We ran r2SCAN meta-GGA on Al<sub>3</sub>B<sub>5</sub>N<sub>8</sub> [No. 8] and found that its lattice parameter a is 18.21 angstrom, its unit cell dimension b is 2.768 angstrom and its c lattice constant is 4.818 angstrom.